| crystal | symmetry | functional | remark | G0W0 quasiparticle lifetime of holes 2 eV below the Fermi level [fs] | G0W0 hole inelastic mean free path at 2 eV [nm] |
|---|---|---|---|---|---|
| 1T-MoS2 | - | G0W0 from r2SCAN | - | 5.3 | 2.8 |
| Sc3HfN4 | Cmmm | G0W0 from r2SCAN | a lower bound | 32.9 | 14.7 |